Computed values

Ta-for-Hf substitution at the (010)-plane 180° ferroelectric domain wall in o-phase (Pca2_1) HfO2, opposite tetragonal-mode signs in the two domains, no polar-layer offset (locally Pbca), q = +1, defect at nonpolar parent coordinates (0, 0, 0), 53 Å² of DW per defect by PBEsol on r2SCAN+rVV10 geometries (remark: not checked against measurements; uncorrected for its images' field, which can attract the wall) -> defect–domain-wall binding energy (positive = attractive) -0.005 eV, abs(ΔE) between the two domains 0.000 eV
2H-WS2 (P63/mmc), B on S's site by HSE (remark: not converged with the cell's size) -> ZPL position for electron capture by a center of charge 0 1.42 eV, d_FC (electron capture, initial charge state 0) 0.05 eV, PL peak position for radiative electron capture by the 0 charge state 1.37 eV, emission linewidth at 300 K for electron capture by the 0 charge state 0.11 eV
low-density amorphous InGaZnO4 (5.24 g/cm³) with one O atom replaced by F, at an O site with original bond lengths of 1.80 and 1.87 Å (Ga–O) and 1.95 Å (Zn–O), E_F at the CBM, relative to ½F2 and ½O2 by HSE (remark: a learned potential made the glass; not checked against measurements; one site in one model) -> ΔE_f (charge +1) -0.63 eV
TiO2 with an amorphous structure, reaction Ti-O + H2O → Ti-OH + H-O of one molecule with one Ti-O bond, single reaction site picked for a low TS: breaking bond 1.92 Å, first shell of attacked Ti 5 O, first shell of leaving O 3 Ti, angles to the bond at leaving atom 105° and 114° by r2SCAN+rVV10 (remark: not checked against measurements; a learned potential made the glass; other bonds change too; the search is unsure in glasses with a metal) -> ΔE(free molecule + empty glass → pre-reaction complex) -1.04 eV
a free-standing (011) film of 12 cation layers cut from polar orthorhombic (Pca21) HfO2, polar axis c, with 1 × (OH⁻ added on the positive face and H⁺ added on the negative face) per 37 Å² cell by r2SCAN+rVV10 (remark: not checked against measurements) -> ⟨M–O⟩ bond length of 2-coordinated O at the negative polar (P⁻) termination 2.05 angstrom, Bader charge averaged over O atoms bound to 2 cations on the face with negative polarization charge -1.31 e, ⟨M–O⟩ bond length of 3-coordinated O at the negative polar (P⁻) termination 2.11 angstrom, Bader charge averaged over O atoms bound to 3 cations on the face with negative polarization charge -1.31 e, mean bond distance to the cations for 2-coordinate OH on the negatively polarised face 2.19 angstrom, average QTAIM charge of OH with 2 cation neighbors at the surface with negative polarization charge -0.71 e
Ta2O5 with an amorphous structure, reaction Ta-O + HF → Ta-F + H-O of one molecule with one Ta-O bond, site selected as typical, Ta–O distance 1.84 Å, first shell of 6 O for the attacked Ta and 2 Ta for the leaving O, Ta–O–Ta = 145° by r2SCAN on r2SCAN+rVV10 geometries (remark: not checked against measurements; a learned potential made the glass; the search is unsure in glasses with a metal) -> ΔE(free molecule + empty glass → pre-reaction complex) 0.06 eV
diamond cubic Si (Fd-3m), In on Si's site next to Sn on Si's site, charge 0, spin 1/2, about C3v symmetry by PBEsol on HSE06 geometries -> total spin population on the In atoms 0.10 electrons, total spin population on the Si atoms 0.72 electrons, total spin population on the Sn atoms 0.17 electrons
amorphous Al2O3 with 7.2 OH per nm², MoO2Cl2 adsorbed on a full inhibitor layer of (diethylamino)trimethylsilane (bound by SiMe3(NEt2) + H* → SiC3H9* + C4H11N; 2.7 per nm²), less one molecule per cell,, 1.11 nm² cell, gas at 10 Pa by transition-state theory on r2SCAN+rVV10 (remark: not checked against measurements; one patch of a glass that a learned potential made; the slab has a lower form; with estimated vibrations) -> log10(equilibrium coverage) of the molecularly adsorbed species at 400 °C, as a fraction of sites and with reactions neglected -4.3
NH3-aided reaction of liquid water with Si(SiH3)3-Cl (a cluster model of silicon after a halogen etch) that breaks the Si-Cl bond, plus 3 explicit H2O, etchant conc. 1 M, proceeding associatively by r2SCAN-D4/SMD//B3LYP-D4 (remark: this method missed its lab check; no saddle was found, so a constrained structure stands in for it) -> ΔG_TS1 relative to the sum of the isolated reactants (Si–O bond making, T = 25 °C) 31.1 kJ mol⁻¹
the reaction Ru(cyclo[C(C(CH3)2)CHCHC(CH3)CHCH])(chd)* → Ru(chd)* + cyclo[C(C(CH3)2)CHCHC(CH3)CHCH]* on Ru(0001), chd: 1,3-cyclohexadiene by rev-vdW-DF2 (remark: this method puts whole depositions too far uphill; a bond is so stretched that an adsorbate may be little more than its pieces) -> energy change of the surface reaction, each species adsorbed on its own -0.97 eV
gas-phase EI fragmentation TaHCl3 + e⁻ → [TaCl3]⁺ + H + 2e⁻ by B2GP-PLYP-D3(BJ)//ωB97X-D3(BJ) (remark: not checked against measurements) -> 0 K thermochemical threshold energy 10.28 eV
Cu (Fm-3m), free-standing 0.51 nm thick (110) film, 4 atomic layers, 300 K, current along [001] by r²SCAN (remark: not checked against measurements) -> conductance per unit width in the ballistic limit 7.52 G₀/nm, ballistic Landauer conductance per cross-sectional area G/A 1.15 ×10¹⁵ S/m², ballistic G/A as a fraction of the bulk value 1.04, (σ/τ)/(σ/τ)_bulk at equal constant τ 0.909
gas-phase dissociative electron attachment e⁻ + InBr3(NHMe2) → InBr2(NHMe2) + Br⁻ by r2SCAN-D4//ωB97X-D3(BJ) (remark: not checked against measurements) -> 0 K thermochemical threshold energy 0.15 eV
bare wurtzite ZnO(10-10), etch step PF3(g) → F (on 2 Zn) + PF2 (on 1 O and 1 Zn) (PF3 breaking its P-F bond), 1.34 nm² cell by HSE06-D3(BJ)//r2SCAN+rVV10 -> calculated electronic band gap of the thin slab prior to the step, with surface states included 2.51 eV, energy of the highest occupied state of the initial slab, referenced to vacuum -6.72 eV, energy of the lowest unoccupied state of the initial slab, referenced to vacuum -4.21 eV, calculated E_g of the thin slab with adsorbed products, surface states included 2.55 eV
hydroxylated α-cristobalite SiO2(101) (single silanols, 4.9 OH/nm²), band of the antisymmetric Si-O stretch of O bonded to two Si (one mode per cell) at the reacting site after the step O-SiH3* + H2O → O-SiH2(OH)* + H2 (earlier: SiH3(NiPr2) binds at O-H and loses NiPr2 as HNiPr2), supercell cross-section 1.6 nm² by r2SCAN+rVV10 (remark: not checked against measurements; the product may have lower forms) -> out-of-plane IR intensity per cell 280 km/mol
bare (111) face of Pt, one impact of a neutral 6.8 eV Xe atom, incidence angle 30° from the surface normal, impact parameters 1.73 and 1.21 Å to two top-layer Pt atoms, slab at 0 K, depth measured from the topmost host atom, positive inward by r2SCAN molecular dynamics (remark: one trajectory, not a mean) -> projectile depth in the 1.3 fs snapshot -4.36 angstrom, projectile depth in the 24 fs snapshot -3.74 angstrom, projectile depth in the 44.4 fs snapshot -3.17 angstrom, projectile depth in the 65 fs snapshot -2.61 angstrom, projectile depth in the 86.6 fs snapshot -2.06 angstrom, projectile depth in the 113.4 fs snapshot -1.64 angstrom
gas-phase reaction SF3 → SF2 + F by a collision-limit estimate on r2SCAN-D4//PBE0-D3(BJ) (remark: not checked against measurements) -> log10 of an upper bound on the high-pressure rate constant in s⁻¹ at 200 °C -14.6, log10 of an upper bound on the high-pressure rate constant in s⁻¹ at 300 °C -9.3, log10 of an upper bound on the high-pressure rate constant in s⁻¹ at 400 °C -5.5
wurtzite Al0.75Sc0.25N with La on 16.7% of the cation sites, (0001) film at +3% biaxial strain, one quasi-random Al28Sc12La8N48 cell by GGA-PBEsol (remark: not checked against measurements) -> unit-cell dimension a 3.468 angstrom, c-axis lattice parameter 4.977 angstrom
cubic yttria (Ia-3), Ni_{Y}, energetically preferred configuration in each charge state by HSE (remark: the supercell may bias an open shell's anisotropy; not checked against measurements) -> (0/-1) charge transition level above the VBM at -1.5% hydrostatic volume change 1.461 eV, (0/-1) charge transition level above the VBM at +1.5% hydrostatic volume change 1.283 eV, ε(0/-1) − E_VBM at -2% (001) biaxial strain, lowest-energy orientation 1.508 eV, ε(0/-1) − E_VBM at +2% (001) biaxial strain, lowest-energy orientation 1.295 eV, thermodynamic transition level (0/-1) relative to the valence band maximum, uniaxial stress along [110] giving -1% strain, energetically preferred orientation 1.434 eV, thermodynamic transition level (0/-1) relative to the valence band maximum, uniaxial stress along [110] giving +1% strain, energetically preferred orientation 1.360 eV
W(110) (clean surface), surface W atom (bonded to H and 10 W, and to C of the adsorbate; level with the adsorbate-free surface's top heavy atom; one of 3 alike) beside reacted Ti(NMe2)4 (split into C8H23N4Ti (on W) and H (on W)), areal coverage of 0.88 per square nanometer by r2SCAN+rVV10 (remark: other products may be lower) -> W–H bond length 2.15 angstrom, minimum bond distance r_min(W–W) 2.67 angstrom, upper end of the W–W bond-length range 3.16 angstrom, substrate–adsorbate bond distance d(W–C) 2.40 angstrom
gas-phase reaction Si(CH3)2(N(CH3)2)2 + SiH(OSiH3)3 → Si(CH3)2(N(CH3)2)(Si(OSiH3)3) + HN(CH3)2, second reactant: a molecular model of a hydride; surface modeled: silica by PW6B95-D3(BJ)//ωB97X-D3(BJ) (remark: not checked against measurements) -> 298 K reaction enthalpy 71.0 kJ mol⁻¹
orthorhombic antipolar ZrO2 (space group No. 61, Pbca) containing gadolinium on 6.25% of its cation sites and charge-balancing oxygen vacancies on 1.56% of its O sites, 0 GPa, Zr30Gd2O63 quasirandom supercell, single configuration by DFT-LDA (remark: not checked against measurements) -> energy difference from the polar Pca2_1 phase, E − E(Pca2_1) -7.9 meV per formula unit
gaseous InMe2(nPr), name: dimethyl(propyl)indium by r2SCAN-D4//ωB97X-D3(BJ) (remark: not checked against measurements) -> vertical ionization energy 8.19 eV, AIE 7.26 eV, adiabatic electron affinity 0.37 eV, anion VDE 1.04 eV
single gas-phase pair of neutral In and Au atoms, μ < 0 if Au is δ−, lowest-energy electronic solution found by scalar-relativistic r2SCAN -> dipole moment at a separation of 0.9 Å -0.17 D, dipole moment at a separation of 1 Å 0.41 D, dipole moment at a separation of 1.1 Å 0.18 D, dipole moment at a separation of 1.2 Å 0.34 D, dipole moment at a separation of 1.3 Å 0.11 D, dipole moment at a separation of 1.4 Å -0.73 D